Computed values

crystal & space group & system & method & remark & surface energy [J/m2] \\
\hline
orthorhombic NiGe & Pnma & (001) surface, 8.8 Å film & SevenNet-l3i5 (machine-learned potential) & - & 0.98 \\
intermetallic Cu$_3$Al & Pmmn & (001) slab, 9.0 Å thin film & PBE+D4 & doubtful: it includes the strain energy of another functional's geometry & 1.88 \\
intermetallic RhCo & P$\bar{6}$m2 & (11$\bar{2}$0) slab, 9.2 Å thin film & GGA-PBEsol & - & 2.74 \\
ordered Hf$_{0.5}$Zr$_{0.5}$O$_2$ & P2$_1$/c & (010) slab, 4.8 Å thin film & SevenNet-0+D3(BJ) (machine-learned potential) & - & 1.40 \\
CoNiGeSi & Pmn21 & (010) surface, 5.3 Å film & r²SCAN & doubtful: it includes the strain energy of another functional's geometry & 2.25 \\
FeCoNi & P2/m & (001) surface, 12.3 Å film & EAM (force field) & - & 1.58 \\
barium zirconium sulfide (BaZrS$_3$) & P3m1 & (11$\bar{2}$0) slab, 8.9 Å thin film & WC & doubtful: it includes the strain energy of another functional's geometry & 0.24 \\
titanium monoselenide (TiSe) & Pnma & (001) slab, 12.3 Å thin film & GGA-PBEsol & - & 1.28 \\
LiFe$_2$ZnAs$_2$ (lithium iron zinc arsenide) & Pmma & (110) slab, 3.8 Å thin film & vdW-DF & doubtful: it includes the strain energy of another functional's geometry & 1.02 \\
GeO$_6$Ti$_2$ & C2 & (001) slab, 5.9 Å thin film & GGA-PBE & doubtful: it includes the strain energy of another functional's geometry & 1.44 \\
Heusler MnRh2Sn & Fm-3m & (110) surface, 8.8 Å film & r²SCAN & doubtful: it includes the strain energy of another functional's geometry & 1.55 \\
lithium hexafluorohafnate (Li$_2$HfF$_6$) & P$\bar{3}$1m & (10$\bar{1}$0) slab, 4.3 Å thin film & PET-MAD-S 1.6 (machine-learned potential) & - & 0.40 \\